rev-vdW-DF2 gives AlH2F on Al/Ru-terminated RuAl(110) (remark: this method missed its lab check on binding energies) a harmonic free energy of adsorption at 10 Pa (200 °C) of -2.57 eV, a harmonic free energy of adsorption at 10 Pa (300 °C) of -2.33 eV and a harmonic free energy of adsorption at 10 Pa (400 °C) of -2.09 eV.
rev-vdW-DF2 predicts that adsorbed HI on θ-CuAl2(101) with mixed Al/Cu termination (remark: this method missed its lab check on binding energies; some starts fell apart, so it may be short-lived) has a harmonic free energy of adsorption at 10 Pa (200 °C) of 0.73 eV, a harmonic free energy of adsorption at 10 Pa (300 °C) of 0.94 eV and a harmonic free energy of adsorption at 10 Pa (400 °C) of 1.14 eV.